DFT results

Q: What does r²SCAN with semicore states give for a Ga atom (bonded to 5 O at 1.91 to 2.17 Å) in a-InGaO (In:Ga = 1:5) (defect-free, quenched sample 8) (remark: such values missed their lab check; a learned potential made the glass)?
A: The quadrupole coupling C_Q of ⁷¹Ga is 17.9 MHz.

Q: What does DFT (r2SCAN) give for a Ga atom (bonded to 5 O; to 4 O without the defect; 2.47 Å from the defect) at interstitial H (charge -1; as a hydroxyl; nearest metals Ga at 2.5 Å, Zn at 2.5 Å, Ga at 2.5 Å, Ga at 2.5 Å and Ga at 2.7 Å) in amorphous multicomponent oxide with In, Ga and Zn cations in a mole ratio of 1:4:1 (remark: such values missed their lab check; a learned potential made the glass; metals trap two of the electrons, and in HSE06 such forms are almost never as stable as charge +1; includes a lasting rearrangement of the glass)?
A: The quadrupole coupling C_Q of ⁷¹Ga is -5.7 MHz and the field-gradient asymmetry η is 0.67.